First-principles data

Zr$_4$TiMg$_5$ [No. 123], +2% equibiaxial strain in (001), other strain components zero; HSE12; mean density of states in a window of roughly ±0.2 eV centred on E$_F$ 0.324 states/eV per atom
Ru4RhNi [P3m1], at 7.5 GPa; PBEsol; mean density of states in a window of roughly ±0.2 eV centred on E$_F$ 0.986 states/eV per atom